{"compound": "YAgSi", "space_group": "No. 186", "system": "on the lattice of YAgGe", "method": "PBEsol", "ρ × λ parallel to the c axis [10⁻¹⁶ Ω m²]": 115.2}
{"compound": "Ti2O", "space_group": "No. 136", "system": "on the lattice of Zr2O", "method": "PBEsol", "ρ × λ parallel to the c axis [10⁻¹⁶ Ω m²]": 13.45}
{"compound": "ZnLa2", "space_group": "No. 123", "method": "r2SCAN", "ρ × λ parallel to the c axis [10⁻¹⁶ Ω m²]": 25.54}
{"compound": "LaYSbN2", "space_group": "I4mm", "method": "PBEsol", "ρ × λ parallel to the c axis [10⁻¹⁶ Ω m²]": 33.73}
{"compound": "NbPdAl", "space_group": "No. 194", "system": "on the lattice of NbPdGa", "method": "PBEsol", "ρ × λ parallel to the c axis [10⁻¹⁶ Ω m²]": 5.324}
{"compound": "Zr2TiRh3", "space_group": "P4/mmm", "method": "PBEsol", "ρ × λ parallel to the c axis [10⁻¹⁶ Ω m²]": 20.95}
{"compound": "AlB2-type TaB2", "space_group": "No. 191", "method": "r2SCAN", "ρ × λ parallel to the c axis [10⁻¹⁶ Ω m²]": 5.597}
{"compound": "Y2HfP3", "space_group": "No. 164", "method": "BEEF-vdW", "ρ × λ parallel to the c axis [10⁻¹⁶ Ω m²]": 38.70}
{"compound": "MgAgZn2", "space_group": "No. 123", "method": "PBEsol", "ρ × λ parallel to the c axis [10⁻¹⁶ Ω m²]": 8.624}
{"compound": "RbCd5", "space_group": "No. 191", "system": "on the lattice of RbAu5", "method": "r2SCAN", "ρ × λ parallel to the c axis [10⁻¹⁶ Ω m²]": 9.563}
{"compound": "HfCo2ZnGe2", "space_group": "No. 164", "method": "r2SCAN", "ρ × λ parallel to the c axis [10⁻¹⁶ Ω m²]": 11.31}
{"compound": "CaPdPtGa2", "space_group": "No. 119", "method": "r2SCAN", "ρ × λ parallel to the c axis [10⁻¹⁶ Ω m²]": 15.86}